DFT results

GaSe (space group No. 194) by GGA-PBE → D(E) averaged from about 0.2 eV below to about 0.2 eV above E_F 0.327 states/eV per atom
TiS, (10-10) surface slab, thickness of about 8 Å, with substitution of the outermost S by Se by r²SCAN → D(E) averaged from about 0.2 eV below to about 0.2 eV above E_F 0.510 states/eV per atom, spin polarization near the Fermi level 58.73 %, maximum local spin moment 0.732 μ_B
TiNiSi2(100) (space group No. 31), 7.6 Å thick layer by GGA-PBEsol → D(E) averaged from about 0.2 eV below to about 0.2 eV above E_F 0.454 states/eV per atom
NiAl, (001) surface slab, approximately 10 Å thick, indexed in the ordered unit cell, with Ge on the outermost Al sites by LDA → D(E) averaged from about 0.2 eV below to about 0.2 eV above E_F 0.770 states/eV per atom
L12 TiZn3(111), 11.1 Å thick layer by GGA-PBEsol → D(E) averaged from about 0.2 eV below to about 0.2 eV above E_F 0.822 states/eV per atom
MgAl5 (space group C2/m), (010) surface, 8.8 Å film by PBE+D3 → D(E) averaged from about 0.2 eV below to about 0.2 eV above E_F 0.439 states/eV per atom
InP, (110) surface slab, ~10 Å thick by GGA-PBE → D(E) averaged from about 0.2 eV below to about 0.2 eV above E_F 0.515 states/eV per atom
L12 TiPt3 (space group Pm-3m), (111) surface, 9.0 Å film by optB88-vdW → D(E) averaged from about 0.2 eV below to about 0.2 eV above E_F 0.520 states/eV per atom
WC (space group No. 194) by GGA-PBEsol → D(E) averaged from about 0.2 eV below to about 0.2 eV above E_F 0.277 states/eV per atom
NbRuCoAl(110) (space group No. 99), 4.3 Å thick layer by r²SCAN (remark: doubtful) → D(E) averaged from about 0.2 eV below to about 0.2 eV above E_F 0.796 states/eV per atom
Ca2MgPtPd (space group Imm2), (100) surface, 8.7 Å film by GGA-PBE → D(E) averaged from about 0.2 eV below to about 0.2 eV above E_F 0.489 states/eV per atom
HfTiSi2 (space group Pmn21), (100) surface, 5.6 Å film by GGA-PBE → D(E) averaged from about 0.2 eV below to about 0.2 eV above E_F 0.525 states/eV per atom
Ag3Pd(111) (space group No. 221), 9.4 Å thick layer by GGA-PBE (remark: doubtful) → D(E) averaged from about 0.2 eV below to about 0.2 eV above E_F 0.340 states/eV per atom
VNbN2(11-20) (space group No. 187), 8.5 Å thick layer by LDA → D(E) averaged from about 0.2 eV below to about 0.2 eV above E_F 0.516 states/eV per atom, spin polarization near the Fermi level -4.21 %, maximum local spin moment 0.781 μ_B
fluorite-type CoSi2 (space group Fm-3m) by LDA → D(E) averaged from about 0.2 eV below to about 0.2 eV above E_F 0.353 states/eV per atom, ⟨v_F⟩ 7.377 10⁵ m/s
Be2Co4GaGe(11-20) (space group No. 166), 7.7 Å thick layer by GGA-PBE → D(E) averaged from about 0.2 eV below to about 0.2 eV above E_F 0.775 states/eV per atom